CaCrO2 (No. 123) / derived from the RPA on the spins' coupling (on r2SCAN+U's orbitals) / lead of the best antiparallel order over parallel spins by the RPA 359 meV per magnetic atom
Fe2O(SO4)2·8H2O (P-1) / derived from the RPA on the spins' coupling (on r2SCAN+U's orbitals) / lead of the best antiparallel order over parallel spins by the RPA 196 meV per magnetic atom
RbFeO2 (P21/c) / derived from the RPA on the spins' coupling (on r2SCAN+U's orbitals) / lead of the best antiparallel order over parallel spins by the RPA 326 meV per magnetic atom
RbLiMnTe2 (No. 119) / derived from the RPA on the spins' coupling (on r2SCAN+U's orbitals) / lead of the best antiparallel order over parallel spins by the RPA 42 meV per magnetic atom